{"compound": "Ta substituting for Ni at the Σ3 (112)[1-10] symmetric tilt grain boundary in CsCl-type NiAl", "system": "1.24 solute atoms per nm²", "method": "RPBE", "remark": "not checked against measurements", "segregation energy from the same sort of site in bulk NiAl (negative if bound) (most stable site) [eV]": -0.72}